Calculated properties

rhombohedral NbNaO₃ (#161); r2SCAN+rVV10; shear modulus 56 GPa; Young's modulus 147 GPa
Nb₂Ge (#62); anisotropic Eliashberg theory in r2SCAN; superconducting temperature by anisotropic Eliashberg theory in r2SCAN 0.0 K [lab value: Nb2Ge (phase not stated): superconducting temperature = 1.9 K]
chalcopyrite ZnSiN₂, carriers: holes; a thermal average over PBEsol's bands (fitted to HSE06's, with spin-orbit coupling); holes' conductivity mass on HSE06's bands 1.303 mₑ
AlSrLiSb₂ (#156); r²SCAN; magnetic moment 0.00 μB/atom
ordered Sn₀.₅Ge₀.₅S (#160), temperature: 900, bands: hse06, carriers: holes, doping: 19; strained cells' levels (r2SCAN, without spin-orbit coupling); holes' deformation potential 1.9 eV
InCd₂AsS₂ (#36); r2SCAN+rVV10; volume 26.1 Å³/atom
Au₂LaSi₂ (#139); r²SCAN; bulk modulus 117 GPa
Ga₁₂ZnK₄P₁₀ (#217), (110) slab; r²SCAN; surface energy 0.71 J/m2